Q: What does GGA-PBEsol give for orthorhombic antipolar HfO$_{2}$ (space group No. 61, Pbca) containing strontium on 3.12% of its cation sites and charge-balancing oxygen vacancies on 1.56% of its O sites (in-plane cell vectors of the polar phase's (111) plane scaled by 0% biaxial strain, own orientation of lowest energy, one special quasi-random Hf$_{31}$SrO$_{63}$ cell) (remark: not checked against measurements)?
A: The relative energy (polar Pca2_1 film = 0) is -15.3 meV per formula unit.

Q: What does r2SCAN+rVV10 give for Ti-doped m-Hf$_{0.5}$Zr$_{0.5}$O$_{2}$ (P21/c), 6.25 cat% Ti (in-plane cell vectors of the polar phase's (111) plane scaled by -2% biaxial strain, own orientation of lowest energy, one special quasi-random Hf$_{15}$Zr$_{15}$Ti$_{2}$O$_{64}$ cell) (remark: not checked against measurements; the monoclinic phase is strongly distorted)?
A: The relative energy (polar Pca2_1 film = 0) is -2.4 meV per formula unit.

Q: What does r2SCAN meta-GGA give for Si-substituted Pca2₁ ZrO$_{2}$, 6.25% of cation sites (in-plane cell vectors of the polar phase's (111) plane scaled by -1% biaxial strain, own orientation of lowest energy, one special quasi-random Zr$_{30}$Si$_{2}$O$_{64}$ cell) (remark: not checked against measurements)?
A: The relative energy (polar Pca2_1 film = 0) is -0.1 meV per formula unit.

Q: What does GGA-PBEsol give for Ge-doped m-Hf$_{0.5}$Zr$_{0.5}$O$_{2}$ (P21/c), 6.25 cat% Ge (in-plane cell vectors of the polar phase's (111) plane scaled by +1% biaxial strain, own orientation of lowest energy, one special quasi-random Hf$_{15}$Zr$_{15}$Ge$_{2}$O$_{64}$ cell) (remark: not checked against measurements; the monoclinic phase is strongly distorted)?
A: The relative energy (polar Pca2_1 film = 0) is 28.3 meV per formula unit.

Task: estimate the GGA-PBEsol result for Si-doped antipolar orthorhombic Pbca HfO$_{2}$ with 6.25% of the cation sites occupied by Si (in-plane cell vectors of the polar phase's (111) plane scaled by +1% biaxial strain, own orientation of lowest energy, one special quasi-random Hf$_{30}$Si$_{2}$O$_{64}$ cell) (remark: not checked against measurements).
Answer: relative energy (polar Pca2_1 film = 0) 28.1 meV per formula unit

Q: What does r2SCAN+rVV10 give for polar orthorhombic (Pca21) ZrO2 with Ti on 6.25% of the cation sites (clamped to the polar phase's (001) plane at -1% biaxial strain, in its own lowest orientation, one quasi-random Zr30Ti2O64 cell) (remark: not checked against measurements)?
A: The relative energy (polar Pca2_1 film = 0) is 0.0 meV per formula unit.

Task: estimate the r2SCAN+rVV10 result for polar orthorhombic ZrO$_{2}$ (space group 29) with cation-site Al at 6.25% and compensating O vacancies on 1.56% of the O sublattice (in-plane cell vectors of the polar phase's (001) plane scaled by -1% biaxial strain, own orientation of lowest energy, one special quasi-random Zr$_{30}$Al$_{2}$O$_{63}$ cell) (remark: not checked against measurements).
Answer: relative energy (polar Pca2_1 film = 0) 0.0 meV per formula unit

Q: What does DFT-LDA give for Ce-substituted Pca2₁ ZrO$_{2}$, 6.25% of cation sites (in-plane cell vectors of the polar phase's (001) plane scaled by -2% biaxial strain, own orientation of lowest energy, one special quasi-random Zr$_{30}$Ce$_{2}$O$_{64}$ cell) (remark: not checked against measurements)?
A: The relative energy (polar Pca2_1 film = 0) is -24.6 meV per formula unit.